{"compound": "a-SiO2 with a surface OH coverage of 4.1 per nm²", "system": "bis(cyclopentadienyl)cobalt adsorbed on a full inhibitor layer of acetic acid (bound by AcOH + OH* → C2H3O2* + H2O; 3.4 per nm²), slab cell with a surface area of 1.45 nm²", "method": "optB88-vdW//r2SCAN+rVV10", "remark": "not checked against measurements; one patch of a glass that a learned potential made; the slab has a lower form", "ΔE_ads for the molecularly adsorbed state (negative = stable) [eV]": -0.80}
{"compound": "the gas-phase dissociation RuH2(CO)4 → RuH(CO)4 + H", "method": "PBE0-D3(BJ)//ωB97X-D3(BJ)", "remark": "not checked against measurements", "bond dissociation energy D_0 [eV]": 2.93}
{"compound": "zinc-blende Ge0.5Si0.5", "space_group": "No. 216", "system": "Zn-on-Ge substitution (ZnGe), growth conditions chosen to minimise the dopant's formation energy, chemical potentials of 0 eV (Zn) and 0 eV (Ge) referenced to the elements", "method": "r2SCAN with HSE06 band edges", "remark": "not checked against measurements", "defect formation energy ΔH_D,q (q = 0, E_F = E_V) [eV]": 1.94, "defect formation energy ΔH_D,q (q = -1, E_F = E_V) [eV]": 2.15, "defect formation energy ΔH_D,q (q = -2, E_F = E_V) [eV]": 2.60, "defect formation energy E^f for a mid-gap Fermi level [eV]": 1.51}
{"compound": "amorphous HfO2 with 6.7 OH per nm²", "system": "trichloro(cyclopentadienyl)hafnium adsorbed, 1.19 nm² cell", "method": "r2SCAN+rVV10", "remark": "one patch of a glass that a learned potential made", "shortest hafnium–oxygen distance, from the molecule to the surface [Å]": 2.17, "shortest chlorine–hafnium distance, from the molecule to the surface [Å]": 2.77, "shortest chlorine–hydrogen distance, from the molecule to the surface [Å]": 2.26, "percentage elongation of the most stretched Hf-Cl bond of the adsorbate [%]": 9, "q_Bader of the adsorbed molecule [e]": -0.10}
{"compound": "Σ17 (410) symmetric tilt CSL boundary about the [001] axis in fcc Ag", "method": "RPBE", "remark": "the same calculation in r2SCAN missed its lab check", "grain boundary energy [J m⁻²]": 0.439}
{"compound": "TiI4 on bare alpha-Al2O3(0001)", "system": "associative (non-dissociative) adsorption at 0.73 nm⁻²", "method": "r2SCAN+rVV10", "remark": "not checked against measurements; partly dissociated, with a bond stretched by over 18%; at best metastable, as a reacted form is lower in r2SCAN+rVV10", "ΔE_ads (negative means binding) [eV]": -3.10}
{"compound": "polar orthorhombic (Pca21) ZrO2 with Al on 6.25% of the cation sites and compensating vacancies on 1.56% of the O sites", "system": "ε_biax = +1%, (111) film, one Zr30Al2O63 SQS, monodomain, axes: 1 long, 3 along P (P = 0 in fluorite)", "method": "r2SCAN+rVV10", "remark": "not checked against measurements", "piezoelectric modulus d33,f of a laterally clamped film along the surface normal [pm/V]": -0.70}
{"compound": "aqueous-phase [Ru(H2PO4)(H2O)5]2+", "system": "octahedral, doublet, ligand bound by 1 phosphoryl O, protonated at phosphoryl O ×2; ligand, in any protonation state: phosphate", "method": "ωB97M-V/SMD//B3LYP-D4 with 12 explicit outer waters", "net IAO charge on the outer-sphere waters [e]": 0.84}
{"compound": "amorphous Hf2Si2O5N2", "system": "reaction Si-O + H2O → Si-OH + H-O of one molecule with one Si-O bond, at one 1.59 Å bond picked as typical, with the attacked Si bonded to 4 O, and the leaving O to 1 Si and 1 Hf at an angle of 129° to the bond, before the molecule comes", "method": "r2SCAN+rVV10", "remark": "a learned potential made the glass", "net Bader charge of the silicon atom under attack [e]": 3.24, "Bader charge q(O) of the leaving atom [e]": -1.50}
{"compound": "anatase (O2Ti)", "system": "vanadium-on-Ti substitution, q = +1", "method": "r2SCAN", "mean Bader charge per atom for 2 O atoms lying 4.2 Å from the defect center [e]": -1.16}
{"compound": "the reaction AlH2(acac)* → AlH(acac)* + H* on Al/Sc-terminated Al3Sc(111)", "system": "acac: acetylacetonate", "method": "rev-vdW-DF2", "remark": "this method missed its lab check", "reaction barrier measured from the adsorbed reactant [eV]": 0.27, "transition-state energy referenced to the vapor-phase reactant [eV]": -1.50}
{"compound": "non-crystalline In-Zn oxide of metal composition In:Zn = 1:3", "system": "O atom (bonded to 2 In and 2 Zn; 3.05 Å from the defect) (the higher in coupling of 2 such) at an O vacancy holding one H (charge +1; as H on metal; the missing O was bonded to 1 In and 3 Zn; nearest metals Zn at 2.0 Å, Zn at 2.0 Å, In at 2.4 Å, Zn at 2.4 Å and Zn at 3.2 Å)", "method": "r2SCAN", "remark": "such values missed their lab check; a learned potential made the glass", "C_Q(¹⁷O) [MHz]": 1.60, "asymmetry parameter of the nuclear quadrupole interaction": 0.75}
{"compound": "MoI2(ads) → MoI(ads) + I(ads) on Si-terminated tetragonal MoSi2(112)", "method": "rev-vdW-DF2", "remark": "this method puts whole depositions too far uphill", "energy of reaction with all species adsorbed separately [eV]": 0.14}
{"compound": "TiN(111) ending in a complete oxygen layer at the would-be nitrogen sites, with every third O atom bonded to H", "system": "reaction OH* + Hacac → acac* + H2O (Hacac = acetylacetone (enol)), 0.93 nm² surface unit cell, gas-phase pressure of 10 Pa", "method": "transition-state theory on r2SCAN+rVV10", "remark": "this method missed its lab check on sticking probabilities; a higher saddle may lie on the way", "activation energy of the reaction from the adsorbed state, from the local Arrhenius slope at 250 °C [eV]": 3.00, "base-10 logarithm of the Arrhenius A factor for reaction from the adsorbed precursor state in s⁻¹ at 250 °C": 13.3, "base-10 logarithm of the unimolecular rate constant from the adsorbed state in s⁻¹ at 250 °C": -15.6, "log10 of the back-reaction rate constant in s⁻¹ at 250 °C": -5.6, "log10 γ (γ = reaction probability per collision) at 250 °C": -24.4}
{"compound": "In2O3 (cubic, Ia-3) with 6.25% Ge occupancy of the In sublattice (1.9×10²¹ cm⁻³)", "system": "ordered neutral dopants, site CN = 6 (O neighbors), undoped-host lattice (r2SCAN), site sym. -3, w/o SOC", "method": "r2SCAN", "remark": "not checked against measurements; another form is close in energy, and other methods may prefer it", "host-core-aligned shift of the valence band maximum (VBM) with doping [eV]": -0.041, "band-unfolding weight of the VBM state [%]": 89, "percentage contribution of germanium to the valence band maximum (VBM) [%]": 0.2, "E_C(doped) − E_C(undoped) with the host cores aligned [eV]": -0.197, "unfolded spectral weight of the conduction band minimum [%]": 96, "Ge contribution to the conduction band minimum [%]": 3.9}
{"compound": "B/P co-doped amorphous silica (3 B and 2 P per 14 Si, Si28B6P4O75 supercell)", "system": "reaction B-O + H2O → B-OH + H-O of one molecule with one B-O bond, local environment of one typical 1.38 Å bond: 3 O around the attacked B, 1 B and 1 P around the departing O, with a 142° bond angle at the latter", "method": "r2SCAN+rVV10", "remark": "this method missed its lab check on reaction energies; the glass is a bond-switching model", "net reaction energy E_rxn (reference: molecule in vacuum and empty glass matrix, negative values favorable) [eV]": -0.40}